DFT results

r2SCAN with HSE06 band edges run on 3C-GaP, molybdenum in an interstitial position (Mo_i), dopant-favourable growth limit, μ_Mo − μ_Mo(elemental) = -0.47 eV (remark: a lower state may be missing; the defect may not keep this charge in a larger cell; not checked against measurements) finished: formation energy with Fermi level at valence band top (charge -1) = 6.72 eV
ωB97M(2)//PBE0-D3(BJ) run on gas-phase reaction Ta(NtBu)H(NEt2)2 → Ta(NtBu)(NEt2) + HNEt2 (remark: not checked against measurements; the saddle lies below the separated products) finished: activation enthalpy at 298 K (one step) = 240.3 kJ/mol
transition-state theory on r2SCAN+rVV10 run on Si44N62H26 model of a-SiN:H with 20% hydrogen content, reaction Si-N + HF → Si-F + H-N of one molecule with one Si-N bond, representative scissile bond of 1.76 Å, attacked Si center 4-fold coordinated by N, departing N 3-fold by Si, angled 120° and 122° from that bond (remark: not checked against measurements; the glass is a bond-switching model; may be several orders of magnitude too high; the highest of 2 saddles; rough, as the saddle's unstable mode wasn't resolved; the attacked bond doesn't fully break; a higher saddle may lie on the way; no tunnelling or back reaction) finished: log10 of the rate constant in s⁻¹ (once the molecule is beside the bond, 25 °C) = -4.5, log10 of the rate per bond in s⁻¹ (in equilibrium with the gas at 1 bar, 25 °C) = -5.6
harmonic transition-state theory on optB88-vdW//rev-vdW-DF2 run on reaction Ni(CH2CHCH)(Cp)* → Ni(Cp)* + CH2CHCH* on Ni/Si-terminated NiSi(111) (remark: the same calculation in rev-vdW-DF2 missed its lab check on barriers) finished: log10 of the forward rate constant in s⁻¹ (200 °C) = 8.0, log10 of the forward rate constant in s⁻¹ (300 °C) = 8.8, log10 of the forward rate constant in s⁻¹ (400 °C) = 9.4, log10 of the backward rate constant in s⁻¹ (300 °C, per site at unit coverages) = 3.4
ωB97X-D3(BJ) run on reactant complex of the gas-phase ligand exchange Ti(N(CH3)2)4 + AlCl3 → Ti(N(CH3)2)3Cl + Al(N(CH3)2)Cl2, singlet spin state finished: Ti-N distance (bond that the reaction breaks) = 2.13 Å, Ti-N Mayer bond order (bond that the reaction breaks) = 0.52, Al-Cl distance (bond that the reaction breaks) = 2.14 Å, Al-Cl Mayer bond order (bond that the reaction breaks) = 1.05, Ti-Cl distance (bond that the reaction forms) = 3.68 Å, Ti-Cl Mayer bond order (bond that the reaction forms) = 0.08
HSE06 on r2SCAN geometries run on amorphous oxide of Ga and Zn in the atomic ratio 1:5, O atom (bonded to 1 Ga and 3 Zn; 2.85 Å from the defect) at interstitial H (charge +1; as a hydroxyl; nearest metals Zn at 2.4 Å, Zn at 2.4 Å, Zn at 2.6 Å, Zn at 2.8 Å and Zn at 2.8 Å) (remark: such values missed their lab check; a learned potential made the glass; includes a lasting rearrangement of the glass) finished: quadrupole coupling C_Q of ¹⁷O = -2.46 MHz
ωB97X-D3(BJ) run on gaseous S(O)H⁻, singlet, anion of: hydridooxosulfur finished: S-O distance = 1.573 Å, S-H distance = 1.373 Å, H-S-O angle = 106 degrees
r2SCAN molecular dynamics run on SiC [F-43m], C primary knock-on atom (PKA), one 27.1 eV recoil event along [0.75 0.4 1] in a 184-atom cell at 0 K, 4-fold coordinated by Si, launched 54° from the vector to a bonded neighbour, initial line of flight passing 1.0 Å from the C atom 2.9 Å ahead finished: time of the highest potential energy = 50.7 fs, distance of the struck atom from its site (at the highest potential energy) = 4.77 Å, closest C-C approach in the cell = 1.22 Å, closest C-Si approach in the cell = 1.45 Å, closest Si-Si approach in the cell = 2.33 Å